Simulation summary

β-Si3N4(0001) with 6.0 NH2 and 6.0 NH per nm², band of the Si-N stretch of NH2 bonded to Si (2 modes per cell) at the reacting site before the step N-H* + SiMe2(NMe2)2 → N-SiMe(NMe2)2* + CH4, 1.5 nm² cell
functional: GGA-PBEsol
remark: not checked against measurements
I_IR per cell (E ⊥ surface): 19 km/mol

amorphous SiO₂ with a surface OH density of 4.1 nm⁻², band of the antisymmetric C-H stretch of CH2 bonded to C and N (the higher in wavenumber of 2 such; one mode per cell) at the reacting site before the step O-H* + (O)2Hf(NEtMe)2* → (O)3Hf(NEtMe)* + HNEtMe (earlier: Hf(NEtMe)4 binds at O-H and loses NEtMe as HNEtMe, then the grafted group loses NEtMe as HNEtMe to another O-H), computational cell 1.5 nm² in area
functional: rev-vdW-DF2
remark: not checked against measurements; one small patch, and a learned potential made the glass
I_IR per cell (E ⊥ surface): 1.2 km/mol

bare buckled-dimer Si(100)-p(2×2) surface, band of the Si-Cl stretch of Cl bonded to Si (one mode per cell) at the reacting site before the step HfCl3* → HfCl2* + Cl* (earlier: HfCl4 dissociates at its bond to Cl), computational cell 1.2 nm² in area
functional: r2SCAN+rVV10
remark: not checked against measurements
I_IR per cell (E ⊥ surface): 17 km/mol

amorphous InGaZnO₄ with a surface OH density of 6.9 nm⁻², band of the Mo-O stretch of O bonded to Mo (the higher in wavenumber of 2 such; one mode per cell) at the reacting site after the step O-H* + O-MoO2Cl* → (O)2MoO2* + HCl (earlier: MoO2Cl2 binds at O-H and loses Cl as HCl), computational cell 1.2 nm² in area
functional: rev-vdW-DF2
remark: not checked against measurements; one small patch, and a learned potential made the glass; the product may have lower forms
I_IR per cell (E ⊥ surface): 66 km/mol

monoclinic HfO₂(001) surface after amination, with 3.8 bridging NH₂ per nm² and 3.8 bridging OH per nm², band of the wag of NH2 bonded to two Hf (2 modes per cell) at the reacting site after the step N-H* + HfCl4 → N-HfCl3* + HCl, computational cell 1.1 nm² in area
functional: GGA-PBEsol
remark: not checked against measurements; the product may have lower forms
I_IR per cell (E ⊥ surface): 12 km/mol

clean Ru(0001) surface, band of the bend of CH bonded to two C and Co (mixed with the C-C stretch of CH bonded to two C and Co; the 4th highest in wavenumber of 6 such; 2 modes per cell) at the reacting site after the step CoCp(CO)2 → Co(C5H5)(CO)* + CO*, computational cell 1.0 nm² in area
functional: r2SCAN+rVV10
remark: not checked against measurements; the product may have lower forms
I_IR per cell (E ⊥ surface): 0.6 km/mol

bare Mo(110), band of the Ga-C stretch of CH3 bonded to Ga and Mo (one mode per cell) at the reacting site after the step GaMe3 → GaMe2* + Me*, 1.1 nm² cell
functional: rev-vdW-DF2
remark: not checked against measurements; the product may have lower forms
I_IR per cell (E ⊥ surface): 0.6 km/mol

Ge(100)-2×1 saturated with one SH and one H per dimer (SH groups aligned on one side of the row), band of the bend of SH bonded to Ge (the higher in wavenumber of 2 such; one mode per cell) at the reacting site before the step S-H* + SiMe3(NMe2) → S-SiMe3* + HNMe2, computational cell 1.3 nm² in area
functional: rev-vdW-DF2
remark: not checked against measurements
I_IR per cell (E ⊥ surface): 0.6 km/mol